[rev-vdW-DF2] transition state for diffusion of Cl into the Al-terminated γ-TiAl(110) surface, indices of the four-atom cell, 1.5 Cl atoms/nm², between its most stable site up to 2.15 Å deep and that 2.15 to 5 Å deep (remark: the saddle leads to a state with a displaced host atom): ν⊥(Cl) (lower of two modes perpendicular to the path, fixed host) = 170 cm^-1, vibrational wavenumber of Cl in the frozen host (upper of two modes normal to the path) = 390 cm^-1